DFT results

According to vdW-DF2, Si(OEt)4 adsorbed on Ir(111), with a quarter layer of O in fcc hollows (2×2) (coverage 0.98 per nm², reacted: split into SiC6H15O3 (on Ir and O) and C2H5O (on Ir), 1 Si-O bond opened) (remark: not checked against measurements; other products may be lower) has a reactive adsorption energy from the gas (negative if exothermic) of -0.72 eV.